{"formula": "Fe4CoB3", "sg": "I4/mcm", "case": "(114) surface", "xc": "PBEsol", "surface energy [J/m2]": 3.06}